LaSiO3F (P-62c), (10-10) surface, ending in 2 O over 2 La by DFT-r2SCAN -> theoretical gap at face 4.69 eV
BiMnS2Cl (Pnma), (001) surface, ending in Mn over S by DFT-r2SCAN -> surface energy 0.52 J/m²